DFT results

compound  space group  system  functional  result
Sc2Cr2O7  I41/amd, tetragonal  -  PBE+U  unit-cell edge length a 6.890 Å; c-axis length 9.752 Å
Li3Al2  R-3m  -  r²SCAN  DOS near E_F (about ±0.2 eV) 0.182 states/eV per atom
ordered AlSe0.75S0.25  P3m1, trigonal  biaxially strained by +3% in the (0001) plane  r²SCAN  harmonic average of the effective mass of holes over crystal directions 0.467 m0
Mn2PCl  Cm  +2.4% biaxial strain in the (001) plane  PBEsol  magnetic moment 0.00 μB/atom
Au2O3F  R-3m, rhombohedral  -  SevenNet-0 (machine-learned potential)  formation energy per atom -0.16 eV atom⁻¹
Hf2SeSF4  P4/mmm, tetragonal  +5.4% [001]/[110] shear strain  HSE06@PBE  calculated E_g (direct) 2.273 eV
HfTiO4  I41md  +2.25% biaxial strain in the (001) plane, other dimensions held  PBEsol  harmonic average of the effective mass of holes over crystal directions 3.079 m0; strain energy per atom 14.94 meV/atom; mean in-plane stress (negative in compression) 9.145 GPa
Sc5AlN6  C2/m, monoclinic  -  PBEsol  mean atomic volume 10.7 Å³/atom
AgIn  P4/mmm, tetragonal  -  LDA  DOS near E_F (about ±0.2 eV) 0.361 states/eV per atom; average electron speed at the Fermi level 11.83 10⁵ m/s
ordered Cd0.25Zn0.75S  P3m1, trigonal  -  LDA  lowest optical phonon frequency at Γ (imaginary shown as negative) 38.85 cm-1
HgIn2S4  P-42m, tetragonal  -  r²SCAN  formation energy per atom -0.62 eV atom⁻¹
Zn2GaAl3O8  Cm  -3% uniaxial strain along [001], other dimensions held  PBE  strain energy per atom 8.815 meV/atom; uniaxial stress (+ tensile, − compressive) -8.848 GPa
Na2PtO6  R-3  at 1.5 GPa  HSE06@PBE  calculated E_g (direct) 3.267 eV
Hf3Nb3Al2C4  P-3m1, trigonal  +0.75% axial strain in the [0001] direction  PBE  average transverse strain -0.162 %
HfTi2SiO8  Pm, monoclinic  -  PBE0  calculated electronic band gap 4.10 eV
Fe2PtNi5  P4/mmm, tetragonal  +1% axial strain in the [001] direction  PET-OMat-S (machine-learned potential)  mean atomic volume 11.8 Å³/atom